We ran r²SCAN+rVV10 on an O atom (bonded to C, and to Hf of the surface) of intact adsorbed HCOOH on pristine monoclinic HfO2(-111) (adsorbed at an areal density of 0.76/nm²) (remark: at best metastable, as a reacted form is lower) and found that its r(O-C) is 1.32 angstrom, its bond length between adsorbate O and surface Hf is 2.11 angstrom and its perpendicular height above the outermost heavy atom of the adsorbate-free substrate is 0.6 angstrom.